PdSi2Ti in No. 31, point defect V(Ti)^0, 32-atom simulation cell by DFT (PBE) -> density of states within about 0.4 eV of the Fermi level 0.444 states/eV per atom
ordered Ta0.8Nb0.2N in No. 187, point defect V(Ta)^0 (site 1 of 2), 40-atom simulation cell by DFT (PBE) -> density of states within about 0.4 eV of the Fermi level 0.202 states/eV per atom
Pd (palladium) by DFT (LDA) (remark: doubtful) -> density of states within about 0.4 eV of the Fermi level 1.591 states/eV per atom
Li2RhPtGa4 in R-3m, neutral Rh-on-Li antisite, 32-atom cell by vdW-DF2 -> density of states within about 0.4 eV of the Fermi level 0.313 states/eV per atom
RhSi (rhodium silicide) in No. 14 by RPBE -> density of states within about 0.4 eV of the Fermi level 0.155 states/eV per atom
CHf2N in No. 166, point defect Zr(Hf), site fraction 1/14 by AM05 -> density of states within about 0.4 eV of the Fermi level 0.222 states/eV per atom
ordered TiTa0.5Nb0.5Al6 in No. 47, point defect V(Al)^0 (site 6 of 6), 32-atom simulation cell by optB88-vdW -> density of states within about 0.4 eV of the Fermi level 0.459 states/eV per atom
V3CN2 in P-3m1 by DFT (PBE) -> density of states within about 0.4 eV of the Fermi level 0.733 states/eV per atom